Simulation summary

[PBEsol+DMFT] CaIrO3-type MnGeO3, Ge_{Mn}^{0} center, 30-site supercell (remark: not the ground state): largest lasting moment of a d shell in the paramagnet = 4.855 μB, largest instantaneous moment of a d shell = 4.870 μB
[PBEsol+DMFT] Mg3VO4 (Pm-3m): largest lasting moment of a d shell in the paramagnet = 2.914 μB, largest instantaneous moment of a d shell = 2.990 μB
[PBEsol+DMFT] Sc2Co6B (Fm-3m, no. 225), V_{Sc}^{0} center, 36-site supercell: largest lasting moment of a d shell in the paramagnet = 0.438 μB, largest instantaneous moment of a d shell = 1.486 μB
[PBEsol+DMFT] Zr3NiO (Cmcm, no. 63): largest lasting moment of a d shell in the paramagnet = 0.035 μB, largest instantaneous moment of a d shell = 1.059 μB, mass enhancement of the quasiparticles = 1.058
[PBEsol+DMFT] InS (Pnnm, no. 58), Ti_{In} center, with 6.25% titanium: largest lasting moment of a d shell in the paramagnet = 0.694 μB, largest instantaneous moment of a d shell = 1.535 μB
[PBEsol+DMFT] CoNi4 (C2/m, no. 12): largest lasting moment of a d shell in the paramagnet = 0.999 μB, largest instantaneous moment of a d shell = 1.678 μB, mass enhancement of the quasiparticles = 2.324
[PBEsol+DMFT] Ba2SrMnS6 (Fm-3m, no. 225): largest lasting moment of a d shell in the paramagnet = 3.001 μB, largest instantaneous moment of a d shell = 3.245 μB
[PBEsol+DMFT] V2NbMoTe8 (Pmm2), Mn substituting for V (site 1 of 2), 1 in 4: largest lasting moment of a d shell in the paramagnet = 2.506 μB, largest instantaneous moment of a d shell = 2.988 μB
[PBEsol+DMFT] L21 MnCu2Al, Si_{Al} center, with 25% silicon: largest lasting moment of a d shell in the paramagnet = 3.341 μB, largest instantaneous moment of a d shell = 3.514 μB
[PBEsol+DMFT] Tl2CrFeF6 (I4/mmm, no. 139): largest lasting moment of a d shell in the paramagnet = 3.923 μB, largest instantaneous moment of a d shell = 3.953 μB
[PBEsol+DMFT] YNi2In (P63/mmc), neutral Y-on-In antisite, 32-atom cell: largest lasting moment of a d shell in the paramagnet = 0.068 μB, largest instantaneous moment of a d shell = 0.991 μB
[PBEsol+DMFT] Fe3As (Pm-3m), (111) surface, 4.1 Å film: largest lasting moment of a d shell in the paramagnet = 1.948 μB, largest instantaneous moment of a d shell = 2.432 μB, mass enhancement of the quasiparticles = 4.679
[PBEsol+DMFT] NiTeO4 (P21/c, no. 14), F_{O} center (next to 2 Ni and 1 Te), 1-in-24 replacement: largest lasting moment of a d shell in the paramagnet = 1.864 μB, largest instantaneous moment of a d shell = 1.905 μB
[PBEsol+DMFT] chalcopyrite MgSiP2, Co_{Mg} center, 1-in-16 replacement: largest lasting moment of a d shell in the paramagnet = 2.787 μB, largest instantaneous moment of a d shell = 2.847 μB
[PBEsol+DMFT] CrMnAs (P4/nmm, no. 129): largest lasting moment of a d shell in the paramagnet = 2.486 μB, largest instantaneous moment of a d shell = 2.981 μB
[PBEsol+DMFT] LaFeSi2 (Cmcm, no. 63): largest lasting moment of a d shell in the paramagnet = 0.329 μB, largest instantaneous moment of a d shell = 1.719 μB, mass enhancement of the quasiparticles = 1.313
[PBEsol+DMFT] HfFeGe (P4/nmm, no. 129): largest lasting moment of a d shell in the paramagnet = 0.309 μB, largest instantaneous moment of a d shell = 1.741 μB, mass enhancement of the quasiparticles = 1.341
[PBEsol+DMFT] Fe2C, (010) film, about 10 Å thick, with Cr for the outermost Fe: largest lasting moment of a d shell in the paramagnet = 3.623 μB, largest instantaneous moment of a d shell = 3.846 μB
[PBEsol+DMFT] MoFe2Al (Fm-3m, no. 225), (110) facet, film thickness 8.2 Å (remark: not the ground state): largest lasting moment of a d shell in the paramagnet = 0.552 μB, largest instantaneous moment of a d shell = 1.880 μB, mass enhancement of the quasiparticles = 1.563
[PBEsol+DMFT] Rb2MnHgCl6 (Fm-3m), (100) surface, 7.2 Å film (remark: not the ground state; doubtful: the run may have ended in a false, metastable or unconverged electronic or spin state): largest lasting moment of a d shell in the paramagnet = 3.330 μB, largest instantaneous moment of a d shell = 3.528 μB
[PBEsol+DMFT] Nb2CrRu (P4/mmm), (110) surface, 8.7 Å film: largest lasting moment of a d shell in the paramagnet = 0.927 μB, largest instantaneous moment of a d shell = 2.233 μB, mass enhancement of the quasiparticles = 1.377
[PBEsol+DMFT] MnCuGa (P63/mmc, no. 194): largest lasting moment of a d shell in the paramagnet = 3.285 μB, largest instantaneous moment of a d shell = 3.487 μB
[PBEsol+DMFT] stibnite Sb2S3, Mo_{Sb} center (5-fold site), 1-in-16 replacement: largest lasting moment of a d shell in the paramagnet = 2.651 μB, largest instantaneous moment of a d shell = 2.919 μB
[PBEsol+DMFT] ilmenite NiTiO3 (R-3, no. 148), Pb_{Ti} center, 1-in-8 replacement (remark: not the ground state): largest lasting moment of a d shell in the paramagnet = 1.866 μB, largest instantaneous moment of a d shell = 1.904 μB